sulphur trioxide (SO3) in P2_1/c, conduction electrons | PBEsol on HSE06 bands (remark: The power factor isn't converged with the carriers' mesh of wavevectors) | drift mobility at room temperature 45 cm² V⁻¹ s⁻¹ | density-of-states-weighted mobility at room temperature 30 cm² V⁻¹ s⁻¹ | diffusivity D (T = 300 K) 1.2 cm²/s | transport lifetime τtr at room temperature 20 fs | acoustic phonon contribution to resistivity (to the nearest 5%) 0.00 | conductivity mass (300 K) 0.78 m₀
Ga7AlP8 in F-43m, holes | PBEsol on HSE06 bands with spin–orbit coupling (remark: The power factor isn't converged with the carriers' mesh of wavevectors) | drift mobility at room temperature 230 cm² V⁻¹ s⁻¹ | density-of-states-weighted mobility at room temperature 210 cm² V⁻¹ s⁻¹ | diffusivity D (T = 300 K) 5.9 cm²/s | transport lifetime τtr at room temperature 68 fs | acoustic phonon contribution to resistivity (to the nearest 5%) 25 | conductivity mass (300 K) 0.52 m₀
wurtzite gallium phosphide in P6_3mc, conduction electrons | PBEsol on HSE06 bands (remark: The mobility isn't shown to be converged with the carriers' mesh of wavevectors; Its two meshes differ by a factor of 1.5 or more, so the mobility and what follows from it may be far off) | drift mobility at room temperature 260 cm² V⁻¹ s⁻¹ | density-of-states-weighted mobility at room temperature 220 cm² V⁻¹ s⁻¹ | diffusivity D (T = 300 K) 6.7 cm²/s | transport lifetime τtr at room temperature 46 fs | conductivity mass (300 K) 0.30 m₀ | DOS effective mass including valley degeneracy at room temperature 0.88 m₀
GaAl3P4 in P-43m, holes | PBEsol on HSE06 bands with spin–orbit coupling | drift mobility at room temperature 120 cm² V⁻¹ s⁻¹ | density-of-states-weighted mobility at room temperature 200 cm² V⁻¹ s⁻¹ | diffusivity D (T = 300 K) 3.1 cm²/s | transport lifetime τtr at room temperature 45 fs | acoustic phonon contribution to resistivity (to the nearest 5%) 30 | conductivity mass (300 K) 0.64 m₀
α-quartz GeO2 in P3121, electrons | PBEsol on HSE06 bands | drift mobility μa along a at room temperature 91 cm² V⁻¹ s⁻¹ | drift mobility μc along c at room temperature 110 cm² V⁻¹ s⁻¹
chalcopyrite zinc germanium phosphide in I-42d, conduction electrons | PBEsol on HSE06 bands with spin–orbit coupling (remark: The power factor isn't converged with the carriers' mesh of wavevectors) | drift mobility μa along a at room temperature 360 cm² V⁻¹ s⁻¹ | drift mobility μc along c at room temperature 550 cm² V⁻¹ s⁻¹
HfZr3O8 in I-42m, conduction electrons | PBEsol on HSE06 bands | drift mobility μa along a at room temperature 37 cm² V⁻¹ s⁻¹ | drift mobility μc along c at room temperature 16 cm² V⁻¹ s⁻¹
hexagonal zinc selenide, conduction electrons | PBEsol on HSE06 bands | drift mobility at room temperature 770 cm² V⁻¹ s⁻¹ | density-of-states-weighted mobility at room temperature 39 cm² V⁻¹ s⁻¹ | diffusivity D (T = 300 K) 20 cm²/s | transport lifetime τtr at room temperature 63 fs | acoustic phonon contribution to resistivity (to the nearest 5%) 0.00 | conductivity mass (300 K) 0.14 m₀
cadmium tin phosphide chalcopyrite, conduction electrons | PBEsol on HSE06 bands | drift mobility at room temperature 5500 cm² V⁻¹ s⁻¹ | density-of-states-weighted mobility at room temperature 150 cm² V⁻¹ s⁻¹ | diffusivity D (T = 300 K) 140 cm²/s | transport lifetime τtr at room temperature 300 fs | acoustic phonon contribution to resistivity (to the nearest 5%) 0.00 | conductivity mass (300 K) 0.097 m₀
α-gallium(III) oxide, holes | PBEsol on HSE06 bands (remark: The power factor isn't converged with the carriers' mesh of wavevectors) | drift mobility μa along a at room temperature 14 cm² V⁻¹ s⁻¹ | drift mobility μc along c at room temperature 13 cm² V⁻¹ s⁻¹
GaAl3N4 in Cm, conduction electrons | PBEsol on HSE06 bands | drift mobility at room temperature 910 cm² V⁻¹ s⁻¹ | density-of-states-weighted mobility at room temperature 140 cm² V⁻¹ s⁻¹ | diffusivity D (T = 300 K) 24 cm²/s | transport lifetime τtr at room temperature 150 fs | acoustic phonon contribution to resistivity (to the nearest 5%) 35 | conductivity mass (300 K) 0.29 m₀
zinc-blende cadmium telluride, conduction electrons | PBEsol on HSE06 bands with spin–orbit coupling | drift mobility at room temperature 1600 cm² V⁻¹ s⁻¹ | density-of-states-weighted mobility at room temperature 50 cm² V⁻¹ s⁻¹ | diffusivity D (T = 300 K) 41 cm²/s | transport lifetime τtr at room temperature 99 fs | acoustic phonon contribution to resistivity (to the nearest 5%) 0.00 | conductivity mass (300 K) 0.11 m₀
delafossite CuInO2 in R-3m, electrons | PBEsol on HSE06 bands | drift mobility μa along a at room temperature 190 cm² V⁻¹ s⁻¹ | drift mobility μc along c at room temperature 180 cm² V⁻¹ s⁻¹
magnesium tetraboride (MgB4) in Pnma, conduction electrons | PBEsol on HSE06 bands (remark: The mobility isn't shown to be converged with the carriers' mesh of wavevectors; The power factor isn't converged with the carriers' mesh of wavevectors) | drift mobility at room temperature 93 cm² V⁻¹ s⁻¹ | density-of-states-weighted mobility at room temperature 220 cm² V⁻¹ s⁻¹ | diffusivity D (T = 300 K) 2.4 cm²/s | transport lifetime τtr at room temperature 27 fs | conductivity mass (300 K) 0.52 m₀ | DOS effective mass including valley degeneracy at room temperature 1.8 m₀
GaAlSb2 in P-4m2, conduction electrons | PBEsol on HSE06 bands with spin–orbit coupling | drift mobility μa along a at room temperature 3600 cm² V⁻¹ s⁻¹ | drift mobility μc along c at room temperature 4100 cm² V⁻¹ s⁻¹
h-BN in P63/mmc, electrons | PBEsol on HSE06 bands (remark: The power factor isn't converged with the carriers' mesh of wavevectors) | drift mobility at room temperature 62 cm² V⁻¹ s⁻¹ | density-of-states-weighted mobility at room temperature 230 cm² V⁻¹ s⁻¹ | diffusivity D (T = 300 K) 1.6 cm²/s | transport lifetime τtr at room temperature 22 fs | acoustic phonon contribution to resistivity (to the nearest 5%) 40 | conductivity mass (300 K) 0.62 m₀
In7GaP8 in F-43m, electrons | PBEsol on HSE06 bands | drift mobility at room temperature 4000 cm² V⁻¹ s⁻¹ | density-of-states-weighted mobility at room temperature 130 cm² V⁻¹ s⁻¹ | diffusivity D (T = 300 K) 100 cm²/s | transport lifetime τtr at room temperature 250 fs | acoustic phonon contribution to resistivity (to the nearest 5%) 0.00 | conductivity mass (300 K) 0.11 m₀
anatase titanium dioxide, holes | PBEsol on HSE06 bands (remark: The power factor isn't converged with the carriers' mesh of wavevectors) | drift mobility μa along a at room temperature 17 cm² V⁻¹ s⁻¹ | drift mobility μc along c at room temperature 33 cm² V⁻¹ s⁻¹
luzonite-type InGa3P4, conduction electrons | PBEsol on HSE06 bands | drift mobility at room temperature 1800 cm² V⁻¹ s⁻¹ | density-of-states-weighted mobility at room temperature 110 cm² V⁻¹ s⁻¹ | diffusivity D (T = 300 K) 47 cm²/s | transport lifetime τtr at room temperature 190 fs | acoustic phonon contribution to resistivity (to the nearest 5%) 5 | conductivity mass (300 K) 0.19 m₀
alpha-Al2O3 in R-3c, electrons | PBEsol on HSE06 bands | drift mobility at room temperature 370 cm² V⁻¹ s⁻¹ | density-of-states-weighted mobility at room temperature 90 cm² V⁻¹ s⁻¹ | diffusivity D (T = 300 K) 9.6 cm²/s | transport lifetime τtr at room temperature 83 fs | acoustic phonon contribution to resistivity (to the nearest 5%) 10 | conductivity mass (300 K) 0.39 m₀
HZO (HfZrO4) in P2_1, holes | PBEsol on HSE06 bands with spin–orbit coupling | drift mobility at room temperature 8.7 cm² V⁻¹ s⁻¹ | density-of-states-weighted mobility at room temperature 36 cm² V⁻¹ s⁻¹ | diffusivity D (T = 300 K) 0.22 cm²/s | transport lifetime τtr at room temperature 10 fs | acoustic phonon contribution to resistivity (to the nearest 5%) 10 | conductivity mass (300 K) 2.1 m₀
MgCd3Te4 in P-43m, holes | PBEsol on HSE06 bands with spin–orbit coupling | drift mobility at room temperature 75 cm² V⁻¹ s⁻¹ | density-of-states-weighted mobility at room temperature 69 cm² V⁻¹ s⁻¹ | diffusivity D (T = 300 K) 1.9 cm²/s | transport lifetime τtr at room temperature 26 fs | acoustic phonon contribution to resistivity (to the nearest 5%) 10 | conductivity mass (300 K) 0.62 m₀
chalcopyrite copper aluminum diselenide, conduction electrons | PBEsol on HSE06 bands | drift mobility μa along a at room temperature 1200 cm² V⁻¹ s⁻¹ | drift mobility μc along c at room temperature 1200 cm² V⁻¹ s⁻¹
zinc-blende aluminum arsenide, holes | PBEsol on HSE06 bands with spin–orbit coupling | drift mobility at room temperature 210 cm² V⁻¹ s⁻¹ | density-of-states-weighted mobility at room temperature 180 cm² V⁻¹ s⁻¹ | diffusivity D (T = 300 K) 5.4 cm²/s | transport lifetime τtr at room temperature 67 fs | acoustic phonon contribution to resistivity (to the nearest 5%) 25 | conductivity mass (300 K) 0.58 m₀